{"compound": "O vacancy–Cl complex near the amorphous Al₂O₃/bixbyite In₂O₃(001) interface", "system": "4.7 Å into the bixbyite In2O3 from interface 1", "method": "r2SCAN", "remark": "one site in one model; shallow levels aren't counted", "most stable charge state from the valence-band maximum to the conduction-band minimum of bixbyite In₂O₃ [e]": 1}